Calculated properties

Formula; Space group; Case; Theory; Remark; Result
BaOsAsO₆; P312, trigonal; -; r²SCAN; "not the ground state; without LO-TO splitting"; maximum zone-center phonon frequency (no LO-TO splitting) 731 cm-1
TiIr2Al; Fm-3m; on the lattice of TiCo2Al; SOGGA; without LO-TO splitting; maximum zone-center phonon frequency (no LO-TO splitting) 427 cm-1
Ti₄Pt₄Si₃Ge; P4̄3m, cubic; -; GGA-PBEsol; -; CBM effective mass 0.53 mₑ
Hf2RuPd; P4/mmm; -; LDA; -; calculated band gap 0.00 eV
Rb₂MgZnF₆; Fm3̄m, cubic; -; GGA-PBEsol; -; average volume per atom 13.6 Å³/atom
Mg2CdO3; Immm; -; GGA-PBEsol; -; ΔE_f -1.57 eV per atom
LaTiPt₂Ga; I4̄m2, tetragonal; -; HISS; -; average volume per atom 19.8 Å³/atom
LaAgSi; I4̄m2, tetragonal; -; MACE-MPA-0 (machine-learned potential); -; ΔE_f -0.54 eV per atom